DFT results

compound  case  functional  remark  segregation energy from the ninth atomic layer to the third atomic layer (under a dimer row) (negative if favourable) [eV]
Cl/Ge(001)-(2×1)  neutral Se atom on Ge's site, 1.28 nm² cell  HSE06-D3(BJ)//r2SCAN+rVV10  r2SCAN+rVV10 missed its lab check; includes a rearrangement of the surface  -0.88